With r2SCAN, we obtain for Sn2Ti3O10 in Cmm2, no. 35 a mean Ti Bader volume of 6.9 Å^3, a mean Sn Bader volume of 9.7 Å^3 and a mean O Bader volume of 12.6 Å^3.